Computed values

We ran HSE06 on HgSc₂Se₄ (space group P4̄2m, no. 111) (at the lattice parameters of HgGa₂Se₄) and found that its mean nearest-neighbour distance is 2.547 Å and its average nearest-neighbor distance at the 4-coordinate Sc site is 2.535 Å.